Within ωB97X-D3(BJ), the product complex of the gas-phase ligand exchange Rh(CH2CHCH2)3 + AlCl3 → Rh(CH2CHCH2)2Cl + Al(CH2CHCH2)Cl2 (singlet) is found to have a Al-C distance (bond that the reaction forms) of 1.95 Å and a Al-C Mayer bond order (bond that the reaction forms) of 1.09.
A Si atom (in C2H7OSi; bonded to O and 2 C, and to O of the surface) of the adsorbed product of the step O-SiMe2(NMe2)* + H2O → O-SiMe2(OH)* + HNMe2 (earlier: SiMe2(NMe2)2 binds at O-H and loses NMe2 as HNMe2) on non-crystalline SiO2 carrying 4.1 OH per nm² of surface (adsorption density 0.69 nm⁻²) was studied in PBEsol ΔSCF on r2SCAN+rVV10 geometries (remark: not checked against measurements; one small patch, and a learned potential made the glass; the surface is metastable, as it has a lower form; the product may have lower forms), where its core-level Si 2p3/2 binding-energy shift (relative to Si bonded to 2 N and 2 C in gaseous SiMe2(NMe2)2) equals 1.40 eV.
polar o-ZrO2 with 12.5% of the cations replaced by Ti ((001)-oriented film, ε = +2% (biaxial), one Zr28Ti4O64 special quasirandom structure, monodomain, x1 along the long cell axis, x3 along P referenced to fluorite) was studied in r2SCAN+rVV10 (remark: not checked against measurements; the polar phase is strongly distorted), where its piezoelectric constant e33 equals -3.74 C/m², its piezoelectric constant e31 equals -5.49 C/m², its piezoelectric constant e32 equals -4.11 C/m², its piezoelectric constant e15 equals -0.52 C/m² and its piezoelectric constant e24 equals 0.50 C/m².
Within scalar-relativistic r2SCAN, an isolated neutral Al–Pd atom pair (most stable electronic state found) is found to have a highest occupied orbital energy (0.2 Å apart) of -5.81 eV, a highest occupied orbital energy (0.25 Å apart) of -5.91 eV, a highest occupied orbital energy (0.3 Å apart) of -5.92 eV, a highest occupied orbital energy (0.35 Å apart) of -5.57 eV, a highest occupied orbital energy (0.4 Å apart) of -5.57 eV and a highest occupied orbital energy (0.45 Å apart) of -5.64 eV.
Within B2GP-PLYP-D3(BJ)//ωB97X-D3(BJ), gaseous Al(NMe2)3 (name: tris(dimethylamido)aluminium) (remark: not checked against measurements) is found to have an adiabatic ionization energy of 7.50 eV.
The reaction MoF6 → MoF5* + F* on Ru(0001) with O adatoms occupying 25% of the hcp hollow sites in a (2×2) array (1.01 nm² surface unit cell, gas-phase pressure of 10 Pa) was studied in transition-state theory on rev-vdW-DF2//r2SCAN+rVV10 (remark: this method missed its lab check on sticking probabilities), where its Arrhenius activation energy of the reaction from the adsorbed state (250 °C) equals 0.04 eV, its log10 of the rate constant of the reaction from the adsorbed state in s⁻¹ (250 °C) equals 12.0 and its log10 of the forward rate per site in s⁻¹, ignoring the reverse reaction (250 °C) equals 4.1.
Within r2SCAN-D4//ωB97X-D3(BJ), the gas-phase dissociation AsO2Cl → AsO2 + Cl (remark: not checked against measurements) is found to have a bond dissociation energy at 0 K of 2.57 eV.
Within r2SCAN+rVV10//rev-vdW-DF2, Al(acac)(CH3)2 adsorbed on Mo(111) (acac: acetylacetonate) (remark: the same calculation in rev-vdW-DF2 missed its lab check on binding energies) is found to have a harmonic free energy of adsorption at 10 Pa (200 °C) of -2.08 eV, a harmonic free energy of adsorption at 10 Pa (300 °C) of -1.75 eV and a harmonic free energy of adsorption at 10 Pa (400 °C) of -1.42 eV.
Within r2SCAN, slip along [100] on the (011) plane of MoSi2 (moly disilicide) [I4/mmm] (1.00 Å between the planes across the cut, 3% out-of-plane tensile strain, constant-stress enthalpy including the work term of the normal load) is found to have a slip vector length of 3.202 Å.
Within r2SCAN, an In atom (with a share of the trapped electrons; neighbours O at 2.16, 2.20, 2.24, 2.25 and 2.30 Å; nearest metal Ga at 2.95 Å; 3.12 Å from the defect) at an O vacancy holding one H (charge -1; as H on metal; the missing O was bonded to 1 In and 2 Ga; nearest metals Ga at 1.9 Å, Ga at 2.0 Å, In at 2.2 Å, In at 3.1 Å and Ga at 3.2 Å) in amorphous In-Ga oxide (In:Ga = 1:1) (remark: not checked against measurements; a learned potential made the glass; it may ionize in a larger cell; metals trap two of the electrons, and in HSE06 such forms are almost never as stable as charge +1; without the cell's charged background, about 0.2 eV higher per unit of positive charge; with the core hole its sign may differ) is found to have an initial-state In 1s binding-energy shift (relative to its element's mean in the defect-free film) of 0.45 eV and an initial-state In 1s binding-energy shift (relative to the same atom without the defect) of -0.16 eV.
C14 Laves phase Na2Ba [P63/mmc] (r2SCAN structure) was studied in LAK (remark: a lower, magnetic state may exist), where its ballistic conductance per area (across the (0001) plane) equals 0.131 ×10¹⁵ S/m², its ballistic conductance per area (across the (10-10) plane) equals 0.211 ×10¹⁵ S/m², its ballistic conductance per area (across the (11-20) plane) equals 0.217 ×10¹⁵ S/m² and its ballistic conductance per area (across the (10-11) plane) equals 0.207 ×10¹⁵ S/m².
An O atom (bonded to 2 In and 1 Ga; 3.44 Å from the defect) at an O vacancy (charge 0; the missing O was bonded to 1 In and 2 Ga; nearest metals In at 1.7 Å, Ga at 1.8 Å, Ga at 2.5 Å, Ga at 3.3 Å and In at 3.4 Å) in indium gallium oxide (amorphous, 2 In per 1 Ga) was studied in r2SCAN (remark: not checked against measurements; a learned potential made the glass; includes a lasting rearrangement of the glass; with the core hole its sign may differ), where its initial-state O 1s binding-energy shift (relative to its element's mean in the defect-free film) equals -0.37 eV and its initial-state O 1s binding-energy shift (relative to the same atom without the defect) equals -0.05 eV.
the elementary step SiH2OC(CH3)(CHC(CH3)(O))* → SiHOC(CH3)(CHC(CH3)(O))* + H* over the Si-terminated CoSi2(111) slab was studied in RPBE//rev-vdW-DF2 (remark: no saddle, as the path falls straight to the products; the top lies below the separated reactants or products), where its energy of the proposed path's top above the adsorbed reactant equals -0.07 eV.
the asymmetric 70° grain boundary (-1 -4 5 14)/(3 -2 -1 0) in hcp Zn was studied in r2SCAN (remark: not checked against measurements; a lower structure may exist; may depend on the cell's size), where its grain boundary energy equals 0.31 J/m².
Within PBEsol + Boltzmann transport with a constant mean free path, Li5Ni3N3 [P-62m] (r2SCAN-optimized geometry) (remark: not checked against measurements) is found to have a transverse orbital magnetoresistance Δρ/ρ (averaged over three axes, with field times mean free path at 100 T nm) of 1.4 %, a transverse orbital magnetoresistance Δρ/ρ (averaged over three axes, with field times mean free path at 1000 T nm) of 70 %, a longitudinal orbital magnetoresistance Δρ/ρ (averaged over three axes, with field times mean free path at 100 T nm) of 0.95 % and a longitudinal orbital magnetoresistance Δρ/ρ (averaged over three axes, with field times mean free path at 1000 T nm) of 35 %.
An O atom (bonded to 1 Ga and 2 Zn; to 1 In, 1 Ga and 2 Zn without the defect; 2.61 Å from the defect) at an O vacancy holding one H (charge -1; as H on metal; the missing O was bonded to 1 Ga and 2 Zn; nearest metals Ga at 1.8 Å, Zn at 2.1 Å, Zn at 2.6 Å, In at 2.9 Å and Ga at 3.1 Å) in InGaZnO4 in a low-density amorphous state at 5.53 g/cm³ was studied in HSE06 on r2SCAN geometries (remark: such values missed their lab check; a learned potential made the glass; the structure isn't a minimum in HSE06; it may ionize in a larger cell; metals trap two of the electrons, and in HSE06 such forms are almost never as stable as charge +1; includes a lasting rearrangement of the glass), where its quadrupole coupling C_Q of ¹⁷O equals 4.44 MHz.
wurtzite ZnO doped with Ti (4.17% of cation sites), charge-compensated by cation vacancies (4.17% of cation sites) (zero stress, single Zn44Ti2O48 SQS, monodomain state) was studied in HSE06 (remark: not checked against measurements), where its piezoelectric constant e33 equals 1.18 C/m², its piezoelectric constant e31 equals -0.55 C/m², its piezoelectric constant e15 equals -0.38 C/m² and its piezoelectric constant e31,f of a clamped film equals -1.11 C/m².
A Zn atom (bonded to 4 O; 3.69 Å from the defect) at an O vacancy (charge 0; the missing O was bonded to 4 Zn; nearest metals Zn at 1.5 Å, Zn at 1.5 Å, Zn at 1.8 Å, Ga at 2.9 Å and Zn at 3.0 Å) in gallium zinc oxide (amorphous, 1 Ga per 2 Zn) was studied in HSE06 on r2SCAN geometries (remark: such values missed their lab check; a learned potential made the glass; the sign means little, as η is near 1), where its quadrupole coupling C_Q of ⁶⁷Zn equals 22.8 MHz.
gaseous RhH(CO)4 (name: tetracarbonylhydridorhodium) was studied in PBE0-D3(BJ)//ωB97X-D3(BJ) (remark: not checked against measurements), where its vertical ionization energy equals 8.99 eV, its adiabatic ionization energy equals 8.12 eV, its adiabatic electron affinity (the anion is rearranged) equals 0.77 eV and its anion vertical detachment energy (the anion is rearranged) equals 1.96 eV.
Within PBEsol, LiPdH [P4/mmm] (r2SCAN structure) is found to have a ballistic conductance per area (across the (001) plane) of 0.479 ×10¹⁵ S/m², a ballistic conductance per area (across the (100) plane) of 0.540 ×10¹⁵ S/m², a ballistic conductance per area (across the (110) plane) of 0.463 ×10¹⁵ S/m², a ballistic conductance per area (across the (101) plane) of 0.536 ×10¹⁵ S/m² and a ballistic conductance per area (across the (111) plane) of 0.491 ×10¹⁵ S/m².
Within HSE06 on r2SCAN+rVV10 geometries, antipolar orthorhombic ZrO2 (space group Pbca) in which yttrium and titanium substitute for 6.25% and 3.12% of the cations, respectively, and 1.56% of the oxygen sites are left empty to compensate (σ = 0, single SQS configuration, Zr29Y2TiO63) (remark: not checked against measurements) is found to have a calculated band gap (counting any defect levels) of 4.87 eV.
Within HSE06, Pt on Ga's site in zinc-blende GaAs [F-43m] (net spin 2 μB at charge +1 and 3 μB at charge 0) (remark: the spin is unsure; such energies were too low in their lab check) is found to have a vertical emission energy if radiative (electron capture at charge +1) of 1.04 eV, a vertical photoionization energy (electron release from charge 0) of 1.24 eV, a vertical emission energy if radiative (hole capture at charge 0) of 0.11 eV and a vertical photoionization energy (hole release from charge +1) of 0.31 eV.
aqueous [Hf(C2H3O2)(OH)(H2O)4]²⁺ (pentagonal bipyramidal, singlet, ligand bound by 2 carboxyl O; ligand, in any protonation state: acetate) was studied in ωB97M-V/SMD//B3LYP-D4 with no outer waters, where its HOMO energy equals -11.699 eV, its LUMO energy (may be a diffuse state) equals 0.396 eV, its continuum solvation energy equals -922.5 kJ/mol and its dipole moment (about the center of mass) equals 13.21 D.
Within HSE06 on r2SCAN geometries, an In atom (bonded to 5 O; 3.18 Å from the defect) at an O vacancy holding two H (charge +2; as one H on metal and a hydroxyl; the missing O was bonded to 2 In and 1 Zn; nearest metals Zn at 1.9 Å, In at 2.0 Å, In at 2.3 Å, In at 3.2 Å and In at 3.4 Å) in indium zinc oxide (amorphous, 1 In per 1 Zn) (remark: such values missed their lab check, which had only other elements; a learned potential made the glass) is found to have a quadrupole coupling C_Q of ¹¹⁵In of 265 MHz.
An O atom (bonded to 3 In; 3.07 Å from the defect) (the lower in coupling of 2 such) at an O vacancy holding one H (charge +1; as H on metal; the missing O was bonded to 4 In; nearest metals In at 1.9 Å, In at 2.2 Å, In at 2.3 Å, In at 2.5 Å and In at 3.7 Å) in non-crystalline In2O3 was studied in LAK on r2SCAN geometries (remark: such values missed their lab check; a learned potential made the glass), where its quadrupole coupling C_Q of ¹⁷O equals 3.43 MHz.
A Ga(N) center in GaN (gallium mononitride) (net magnetization 3 μB (q = +1), 2 μB (q = 0)) was studied in r2SCAN (remark: this method missed its lab check), where its transition level above valence band (+1/0) equals 1.57 eV and its transition level below conduction band (+1/0) equals 0.79 eV.
Within HSE06 (partly with r2SCAN force constants) + Boltzmann transport (3- and 4-phonon and isotope scattering), Ge (germanium) (remark: only informally compared with measurements) is found to have a lattice thermal conductivity at 300 K (free paths limited by boundaries to 20 nm) of 8.83 W/(m K), a lattice thermal conductivity at 300 K (free paths limited by boundaries to 100 nm) of 20.6 W/(m K) and a lattice thermal conductivity at 300 K (free paths limited by boundaries to 1000 nm) of 39.7 W/(m K).
interstitial H near the interface of nitrided SiO2 on 4H-SiC(11-20) (distance to interface 2 = 1.5 Å, in a-SiO2, CN(N) = 1 at q = +1, CN(Si) = 1 at q = -1) was studied in r2SCAN (remark: one site in one model; a metastable level in HSE06; the defect moves or rebonds away from this site; the same calculation in HSE06 missed its lab check), where its transition level above valence band of 4H-SiC (0/-1) equals 1.21 eV.
acetylacetone (enol) adsorbed on Si(100)-(2×1), with one H on each dimer atom (coverage 0.85 per nm², reacted: C5H9O2 (with H from the surface, on Si)) was studied in r2SCAN+rVV10 (remark: not checked against measurements; other products may be lower), where its reactive adsorption energy from the gas (negative if exothermic) equals -1.13 eV.
The band of the antisymmetric C-H stretch of CH3 bonded to Si (the higher in wavenumber of 2 such; 3 modes per cell) at the reacting site after the step SiMe3(NMe2) → SiMe3* + NMe2* on α-Al2O3(0001) surface without adsorbates (simulation cell of 1.4 nm²) was studied in PBEsol (remark: the product may have lower forms), where its mean length of the stretching bonds equals 1.099 Å.
Within rev-vdW-DF2, the reaction Rh(EtCp)(cod)(g) + 9/4 (CH3)3CNH2(g) → Rh(s) + 87/8 C2H4(g) + 9/4 HCN(g) (cod: 1,5-cyclooctadiene) (remark: this method missed its lab check, putting depositions too far uphill) is found to have an electronic reaction energy of 11.98 eV, a reaction free energy with each gas at 1 bar (200 °C) of 2.90 eV, a reaction free energy with each gas at 1 bar (300 °C) of 1.22 eV and a reaction free energy with each gas at 1 bar (400 °C) of -0.44 eV.
The reaction Ga-O + H2O → Ga-OH + H-O of one molecule with one Ga-O bond in glassy Ga2O3 (at one 1.89 Å bond picked for a low transition state, with the attacked Ga bonded to 5 O, and the leaving O to 3 Ga at angles of 103° and 118° to the bond, before the molecule comes) was studied in r2SCAN+rVV10 (remark: a learned potential made the glass), where its Bader charge of the attacked Ga equals 1.95 e and its Bader charge of the leaving O equals -1.25 e.